Task: estimate the r2SCAN on r2SCAN+rVV10 geometries result for a free-standing (111) film of 5 cation layers cut from polar orthorhombic (Pca21) HfO2 (polar axis c, with 1 × (F⁻ added on the positive face and O replaced by F on the negative face) per 45 Å² cell) (remark: not checked against measurements).
Answer: surface energy (mean of both faces, relative to the crystal and free HF and H2O at 0 K) 0.88 J/m², energy relative to the bulk monoclinic (P21/c) phase and free HF and H2O at 0 K 308.6 meV per cation, energy of the crystal that it was cut from relative to the bulk monoclinic (P21/c) phase 61.7 meV per cation, energy change from the bare film (per pair of charges put on the faces, taking up HF and giving off H2O, negative if favorable) -3.481 eV and vacuum level at the polarization's positive face minus that at its negative face 0.66 eV

Q: What does PBEsol on r2SCAN+rVV10 geometries give for a nonpolar o-phase (Pbcn) Hf₀.₅Zr₀.₅O₂ (110) film with 6 layers of metal ions and vacuum on both sides (indices based on a 5.0 × 5.7 × 5.2 Å unit cell, layered Hf/Zr ordering, bare surfaces) (remark: not checked against measurements)?
A: The surface energy (mean of both faces) is 1.41 J/m², the energy relative to the bulk monoclinic (P21/c) phase is 434.8 meV per cation, the energy of the crystal that it was cut from relative to the bulk monoclinic (P21/c) phase is 146.6 meV per cation and the magnitude of the difference between its faces' vacuum levels is 0.01 eV.

Task: estimate the r2SCAN on r2SCAN+rVV10 geometries result for a slab model of the orthorhombic Pca21 ZrO₂ (001) surface (free-standing, 6 cation layers) (P ∥ c, 1 H₂O(ads) per face and 1 H⁺ transferred (+ face → − face) per 27 Å² cell) (remark: not checked against measurements).
Answer: surface energy (mean of both faces, relative to the crystal and free H2O at 0 K) 0.69 J/m², energy relative to the bulk monoclinic (P21/c) phase and free H2O at 0 K 241.3 meV per cation and energy of the crystal that it was cut from relative to the bulk monoclinic (P21/c) phase 50.0 meV per cation